DFT results

compound & space group & system & functional & remark & density of electronic states g(E) within roughly 0.4 eV on either side of the Fermi level [states/eV per atom] & spin polarization ratio near the Fermi energy [%] & total spin magnetic moment of the cell [Bohr magnetons] & largest atomic spin magnetic moment [Bohr magnetons] \\
\hline
Ta2VFe3 & R-3m & W substituting for V, 1 in 4 & DFT (r2SCAN) & doubtful & 0.823 & 15.47 & 23.01 & 2.353 \\